[r²SCAN] amorphous ternary oxide containing indium and gallium in a mole ratio of 3 to 1, Ga atom (neighbours O at 1.79, 1.82 and 1.83 Å; H at 1.67 Å; nearest metal Ga at 3.06 Å; 1.67 Å from the defect) at an O vacancy holding one H (charge -1; as H on metal; the missing O was bonded to 2 In and 2 Ga; nearest metals Ga at 2.0 Å, In at 2.2 Å, In at 2.4 Å, Ga at 2.5 Å and Ga at 3.3 Å) (remark: such values missed their lab check; a learned potential made the glass; it may ionize in a larger cell; metals trap two of the electrons, and in HSE06 such forms are almost never as stable as charge +1; includes a lasting rearrangement of the glass; the sign means little, as η is near 1): ⁷¹Ga quadrupolar coupling constant C_Q = -17.2 MHz, quadrupolar asymmetry = 1
[PBEsol on r2SCAN geometries] WSi2 (space group I4/mmm), dissolved Mg, rich limits set by the pure elements or spontaneous vacancies, ignoring other compounds (remark: the same calculation in r2SCAN missed its lab check; may not be converged with the cell's size; this route is in doubt): equilibrium activation energy Q for diffusion via Si vacancies in the W-rich limit, measured from its lowest-energy site = 2.51 eV, activation energy for Si-vacancy-mediated diffusion at equilibrium under Si-rich conditions, referenced to the most stable site = 3.18 eV
[scalar-relativistic PBE0] an isolated pair of neutral Se and I atoms, lowest electronic state found, head-on collision, by centre-of-mass energy (remark: not checked against measurements): distance of closest approach at 1000 eV = 0.677 Å, distance of closest approach at 3000 eV = 0.476 Å
[HISS] V_O in a-In-Ga-Zn-O (In:Ga:Zn = 1:3:2), 168-atom model no. 8 (remark: a learned potential made the glass; not checked against measurements): energy of the conduction band minimum relative to the (+2/0) transition level, between each charge state's most favourable site = 0.20 eV
[optB88-vdW on rev-vdW-DF2 geometries] pristine α-Al2O3(0001), ordered monolayer of the amine C8H19N (R-NH2 → RNH2*, R = octyl), 2.56 molecules/nm², 1 per cell (remark: not checked against measurements): grafting energy per molecule from the vapour onto the ungrafted surface (favourable when negative) = -2.72 eV
[r2SCAN on r2SCAN+rVV10 geometries] hydrogenated amorphous silicon carbon nitride (SiCN:H) with 21 at.% H (model composition Si46N32C26H28), one Ne atom, bottleneck in one cell, ring of 9 Si + 4 C + 5 N, center 1.45 Å from the closest atom of the pristine glass, closest contact d(Ne–H) = 1.82 Å (remark: not checked against measurements; the glass is a bond-switching model): E_TS − E_gas for permeation (TS: highest point of the easiest path through the glass, gas: free-gas reference state) = 1.09 eV, diffusion activation energy E_D (maximum along the most favourable pathway through the glass, measured from the most stable site) = 1.10 eV
[LDA] wurtzite-structure AlN with 12.5% of its cation sites occupied by Sc, stress-free, single Al42Sc6N48 special quasirandom structure, lowest-barrier path found without constraints for polarization reversal in 48 formula units (remark: not checked against measurements): barrier height for polarization switching = 81.0 meV per formula unit
[r²SCAN] single O2 molecule in an interstitial position in amorphous 5:1 In-Zn oxide, total charge 0, triplet O2 configuration, both O atoms without bonds to metal atoms (remark: a learned potential made the glass): oxygen–oxygen bond length = 1.211 Å, harmonic wavenumber of the highest localised defect vibration (host immobilised) = 1522 cm⁻¹, mean q_Bader of that O = -0.08 e